Calculations on Ta₂TeSe₂ [P2₁/m] with r2SCAN meta-GGA yield an average QTAIM atomic volume of Ta of 15.1 Å³, an average QTAIM atomic volume of Te of 29.5 Å³ and an average QTAIM atomic volume of Se of 25.0 Å³. Calculations on Bi₃Ag₂LiS₆ [C2/m] with r2SCAN meta-GGA yield a mean Bader charge on lithium atoms of 0.91 e, a mean Bader charge on silver atoms of 0.49 e, a mean Bader charge on bismuth atoms of 1.34 e and a mean Bader charge on sulfur atoms of -0.99 e. Calculations on Au7Ga3Sn [C2/m] with r2SCAN meta-GGA yield a first-neighbor distance r(Au–Ga) of 2.52 Å and a first-neighbor distance r(Au–Sn) of 2.76 Å. With r2SCAN meta-GGA, we obtain for TaNbSi2Sb2 [P4mm] a Vzz at the Ta nucleus of -16.3 ×10²¹ V/m², a quadrupole asymmetry parameter for tantalum of 0.00, a magnitude of CQ(Ta) of 1246 MHz, a highest ν_NQR(Ta) of 267 MHz, a Vzz at the Nb nucleus of -5.96 ×10²¹ V/m² and a quadrupole asymmetry parameter for niobium of 0.00. Calculations on Rh₆NiV₅ [Immm] with r2SCAN meta-GGA (remark: metallic, and in good metals electrons carry most of the heat) yield a B/G of 2.23, a P-wave velocity VP of 6.28 km/s, a transverse sound velocity of 3.33 km/s, an average sound velocity of 3.72 km/s, a Debye temperature of 468 K and a glass limit of κ_lat of 1.3 W/mK. Calculations on RhFeSe₄ [P2₁/c] with r2SCAN meta-GGA yield a ΔHf of -0.4 eV/atom. With r²SCAN+rVV10, we obtain for C₁₆H₁₃N₃O₄S₂ [P1̄] a distance to the convex hull of 284 meV per atom, a cohesive energy per atom of 5.03 eV/atom and a mass per unit volume of 1.63 g cm⁻³. With r2SCAN meta-GGA, we obtain for RuLa₂B₁₀ [Pbam] a number of 5d electrons per lanthanum atom in filled states of 1.7, an occupied La 5d band centre relative to EF of -3.96 eV, a number of 4f electrons per lanthanum atom in filled states of 0.2, an occupied La 4f band centre relative to EF of -2.19 eV, a number of 4d electrons per ruthenium atom in filled states of 7.0 and an occupied Ru 4d band centre relative to EF of -2.52 eV. With r2SCAN meta-GGA, we obtain for In3GaF6 [Fmmm] a mean Bader charge on indium atoms of 0.92 e, a mean Bader charge on gallium atoms of 2.18 e and a mean Bader charge on fluorine atoms of -0.82 e. With r2SCAN meta-GGA, we obtain for Mg₅Si₃ [P4/ncc] an ε′(633 nm) of 10 and an optical dielectric constant (imaginary part, 633 nm) of 29. Calculations on cubic cesium perchlorate with r2SCAN meta-GGA yield a density-of-states mass of conduction electrons of 0.58 m_e, an effective density of states at the conduction band edge at 300 K of 1.1e+19 cm⁻³, a CB1–CB2 separation of 1.45 eV, a hole eff. mass of 6.3 m_e, a hole density-of-states effective mass of 22 m_e and an effective density of states in the valence band at 300 K of 2.5e+21 cm⁻³. With r2SCAN meta-GGA, we obtain for Bi₂Ni₂HfMg [I4̄2d] a number of 6p electrons per bismuth atom in filled states of 4.0 and a band center ε_6p − E_VBM of occupied Bi states of -3.94 eV.